Calculated properties

[r2SCAN+rVV10] intermetallic Co4FePt3 in I4/mmm: computed band gap E_g = 0.00 eV
[DFT (LDA)] lead titanium tin oxide (Pb2TiSnO6) in P4/mmm: formation energy = -2.19 eV/atom
[DFT-PBE] CrAsP3 in C2/c: formation energy = -0.18 eV/atom
[PBE+D3(BJ)] 1T-NbSe2: softest optical mode frequency at q = 0 (negative if unstable) = 150.0 cm⁻¹
[DFT-PBEsol] Li4GeCO6 in C2, at 4 GPa: cell volume per atom = 9.2 Å³/atom
[DFT (LDA)] hafnium zirconium titanium selenide (HfZrTiSe6) in P3m1 (remark: doubtful): density of states N(E) averaged over approximately E_F ± 0.2 eV = 0.189 states/eV per atom
[hybrid DFT (HSE06)] GeTe, two-dimensional crystal: computed minimum vertical band gap = 1.165 eV
[WC] As2Se3, two-dimensional crystal, +2.4% uniaxial strain along a shortest lattice vector: computed band gap E_g = 0.57 eV
[vdW-DF-cx] titanium vanadium niobium oxide (TiV2NbO8) in Cmmm (remark: doubtful: it includes the strain energy of another functional's geometry): formation energy = -2.76 eV/atom
[rSCAN] FeTeSe in Pmn2_1, -1.5% uniaxial strain along [010]: computed minimum vertical band gap = 0.924 eV
[DFT-PBEsol] TaNb2C3 in I4/mmm: cell volume per atom = 11.0 Å³/atom
[DFT-PBEsol] K2LiInCl6 in P4/mmm: formation energy = -1.61 eV/atom